Compound & System & Method & Remark & Adsorption energy of the intact molecule, negative when bound [eV] \\
\hline
amorphous SiO2 with 4.1 OH per nm² & MoOF4 adsorbed on a full inhibitor layer of acetic acid (bound by AcOH + OH* → C2H3O2* + H2O; 3.4 per nm²), less one molecule per cell,, 1.45 nm² cell & HSE06-D3(BJ)//r2SCAN+rVV10 & not checked against measurements; one patch of a glass that a learned potential made; the slab has a lower form & -0.99 \\